{"formula": "(001) MnP-type CrP surface", "case": "5.9 Å thick", "xc": "MACE-MPA-0 (machine-learned potential)", "surface formation energy [J m⁻²]": 1.94}